First-principles data

tetragonal As3Ca2In3 in #99
functional: SevenNet-l3i5 (machine-learned potential)
GH: 4.96 GPa
modulus of elasticity (Hill average): 13.82 GPa
C11: 37.96 GPa
C12: 15.86 GPa
C13: 16.28 GPa
C33: 26.26 GPa

trigonal ordered Ba0.5Sr0.5In2As2 in #164
functional: PET-OMat-S (machine-learned potential)
GH: 27.16 GPa
modulus of elasticity (Hill average): 66.65 GPa
C11: 74.96 GPa
C12: 22.30 GPa
C13: 23.65 GPa
C33: 76.90 GPa

wurtzite boron phosphide in #186
functional: DFT-PBE
GH: 163.0 GPa
modulus of elasticity (Hill average): 366.4 GPa
C11: 402.9 GPa
C12: 56.72 GPa
C13: 22.95 GPa
experiment: BP (F-43m): shear modulus 136 GPa, Young's modulus 324 GPa

rhombohedral HfO4V in #166
functional: MACE-MPA-0 (machine-learned potential)
GH: 89.28 GPa
modulus of elasticity (Hill average): 240.3 GPa
C11: 390.6 GPa
C12: 188.5 GPa
C13: 214.0 GPa
C33: 330.5 GPa

Cu2InAlO4 in P2/m
functional: SevenNet-l3i5+D3(BJ) (machine-learned potential)
GH: 52.82 GPa
modulus of elasticity (Hill average): 142.7 GPa
Poisson's ratio (Voigt–Reuss–Hill average): 0.350
speed of sound (longitudinal, polycrystalline): 6.273 km s⁻¹
vt (polycrystal): 3.011 km s⁻¹
Debye temperature from elastic constants: 442.0 K

rock salt germanium monosulfide in #225
functional: PET-OMAD-S (machine-learned potential)
GH: 36.77 GPa
modulus of elasticity (Hill average): 93.81 GPa
C11: 180.8 GPa
C12: 14.10 GPa
C44: 19.72 GPa

SnGe4 in R3m
functional: GFN1-xTB (tight binding)
GH: 26.92 GPa
modulus of elasticity (Hill average): 71.10 GPa
Poisson's ratio (Voigt–Reuss–Hill average): 0.321
theoretical Vickers hardness (Hv, empirical model): 4.065 GPa
speed of sound (longitudinal, polycrystalline): 4.404 km s⁻¹
vt (polycrystal): 2.263 km s⁻¹

monoclinic AlGaIn3N2Sb3 in #8
functional: SevenNet-l3i5 (machine-learned potential)
remark: doubtful: it relaxed to a cell whose proportions differ from the given one's by over 8%
GH: 9.84 GPa
modulus of elasticity (Hill average): 27.09 GPa

tetragonal AgCl2Na in #123
functional: PET-OMat-S (machine-learned potential)
GH: 11.65 GPa
modulus of elasticity (Hill average): 31.18 GPa
C11: 47.05 GPa
C12: 25.62 GPa
C13: 22.60 GPa
C33: 52.67 GPa

rhombohedral AlBiO6Sc2 in #146
functional: MACE-MPA-0 (machine-learned potential)
GH: 72.10 GPa
modulus of elasticity (Hill average): 185.3 GPa
C11: 274.2 GPa
C12: 132.3 GPa
C13: 79.52 GPa
C33: 197.5 GPa

Pb2TiSnO6 in Fm-3m
functional: SevenNet-l3i5 (machine-learned potential)
GH: 66.69 GPa
modulus of elasticity (Hill average): 175.8 GPa
C11: 259.5 GPa
C12: 111.5 GPa
C44: 62.21 GPa

rhombohedral Ag2Al2Cu in #160
functional: EAM (force field)
GH: 33.68 GPa
modulus of elasticity (Hill average): 91.26 GPa
C11: 163.0 GPa
C12: 85.46 GPa
C13: 73.73 GPa
C33: 154.3 GPa

MnPt in P4/mmm
functional: PET-OMat-S (machine-learned potential)
remark: not the ground state
GH: 67.77 GPa
modulus of elasticity (Hill average): 175.3 GPa
C11: 234.2 GPa
C12: 53.94 GPa
C13: 124.5 GPa
C33: 212.1 GPa

cubic GeO6Sr2Ti in #225
functional: DFT-PBEsol
GH: 119.6 GPa
modulus of elasticity (Hill average): 295.4 GPa
C11: 327.8 GPa
C12: 115.1 GPa
C44: 129.3 GPa

monoclinic AlGa4InN6 in #8
functional: PET-OMat-S (machine-learned potential)
GH: 96.08 GPa
modulus of elasticity (Hill average): 240.2 GPa

orthorhombic ordered In0.75Ga0.25 in #65
functional: PET-OMat-S (machine-learned potential)
GH: 7.53 GPa
modulus of elasticity (Hill average): 21.12 GPa

CdHg4STe4 in Imm2
functional: MACE-MPA-0+D3(BJ) (machine-learned potential)
GH: 12.46 GPa
modulus of elasticity (Hill average): 33.86 GPa

hexagonal Sn2W in #180
functional: PET-OMAD-S (machine-learned potential)
GH: 68.80 GPa
modulus of elasticity (Hill average): 178.4 GPa
C11: 244.3 GPa
C12: 85.90 GPa
C13: 99.70 GPa
C33: 259.3 GPa

Mg2Zn3O5 in I-4m2
functional: MACE-MPA-0+D3(BJ) (machine-learned potential)
GH: 41.85 GPa
modulus of elasticity (Hill average): 113.4 GPa
C11: 217.8 GPa
C12: 73.80 GPa
C13: 117.1 GPa
C33: 135.7 GPa

hexagonal ordered Ta0.5Nb0.5P in #187
functional: PET-OMat-S (machine-learned potential)
remark: doubtful: it relaxed to a cell whose proportions differ from the given one's by over 8%
GH: 66.05 GPa
modulus of elasticity (Hill average): 176.2 GPa
C11: 229.2 GPa
C12: 120.4 GPa
C13: 170.3 GPa
C33: 236.3 GPa

LaInSc2O6 in R3
functional: MACE-MPA-0 (machine-learned potential)
GH: 57.44 GPa
modulus of elasticity (Hill average): 149.2 GPa
C11: 252.0 GPa
C12: 115.1 GPa
C13: 60.43 GPa
C33: 171.8 GPa

tetragonal BInSb2 in #115
functional: DFT-PBE
GH: 25.84 GPa
modulus of elasticity (Hill average): 67.03 GPa
C11: 82.51 GPa
C12: 38.65 GPa
C13: 39.34 GPa
C33: 97.56 GPa

spinel zinc indate
functional: DFT-PBE
GH: 57.75 GPa
modulus of elasticity (Hill average): 151.6 GPa
C11: 194.6 GPa
C12: 104.8 GPa
C44: 68.36 GPa

rhombohedral ordered Mg0.4Cd0.4Hg0.2Se in #160
functional: PET-MAD-S 1.6 (machine-learned potential)
GH: 15.42 GPa
modulus of elasticity (Hill average): 41.75 GPa
C11: 72.21 GPa
C12: 37.24 GPa
C13: 32.92 GPa
C33: 78.06 GPa